First-principles data

Y2C electride, (0001) biaxial strain, ε = +0.8%; DFT (LDA); lowest ω_opt(Γ) (< 0 if imaginary): 135.6 cm-1
NiCuC4N4 (Cmcm); r²SCAN+D3(BJ); cell length a: 9.809 Å; lattice constant b: 9.859 Å; density ρ: 2.573 g cm⁻³; average nearest-neighbor distance: 1.300 Å; avg. distance from Cu to its 4 NNs: 1.929 Å
Hg4Se2STe (Pm); PET-OMat-S (machine-learned potential); average volume per atom: 31.3 Å3/atom
PbZn3TeSe3 (Pm); PET-MAD-S 1.6 (machine-learned potential) (remark: without LO-TO splitting); highest Γ-point phonon frequency: 220 cm-1
orthorhombic BaMg3O4 (Cmmm, orthorhombic); DFT-PBEsol; E_f: -2.41 eV atom⁻¹
In4PAs3 (Amm2); DFT-PBEsol; lowest ω_opt(Γ) (< 0 if imaginary): 41.37 cm-1; average κL at 300 K: 23.15 W/m-K; mean phonon thermal conductivity κph at 300 K, excluding phonon-isotope scattering: 23.19 W/m-K
tetragonal MgIn2ZrN4 (I-42m, tetragonal); DFT-HSE06; average volume per atom: 14.8 Å3/atom
Nb2MoRu4Rh (P4/mmm); DFT-HSE06; electronic DOS in a window of about ±0.2 eV centered on the Fermi energy: 0.752 states/eV per atom
tetragonal Pd4S (P-42_1c, tetragonal), +2% [110] uniaxial strain; DFT-r2SCAN; electronic DOS in a window of about ±0.2 eV centered on the Fermi energy: 0.511 states/eV per atom; energy relative to the unstrained structure: 2.106 meV atom⁻¹; uniaxial stress (+ tensile, − compressive): 2.231 GPa
hexagonal LuCuGa (P6_3/mmc, hexagonal); DFT-HSE06; bulk modulus: 86 GPa
orthorhombic PdP2O6 (Pmna, orthorhombic), +1.5% [100] uniaxial strain; DFT-HSE06; theoretical lowest direct bandgap: 4.013 eV; energy relative to the unstrained structure: 1.186 meV atom⁻¹; uniaxial stress (+ tensile, − compressive): 1.823 GPa
rhombohedral La2S3 (R-3, rhombohedral); DFT-r2SCAN; static dielectric constant: 14.2 [lab value: La2S3 (phase not stated): static permittivity = 19.6 (at 1 kHz)]
orthorhombic Cu2GeS2Te (Imm2, orthorhombic); SevenNet-l3i5 (machine-learned potential); lowest ω_opt(Γ) (< 0 if imaginary): 64.10 cm-1
C15 ZrCr2; HSEsol (remark: without LO-TO splitting); highest Γ-point phonon frequency: 337 cm-1
FeAs2O (Pmc21), -3.6% uniaxial strain along [100]; M08-HX; theoretical band gap: 4.18 eV
Cs2Rb2AuI2Cl (P2/m); DFT-PBEsol (remark: doubtful); average electron effective mass: 0.64 mₑ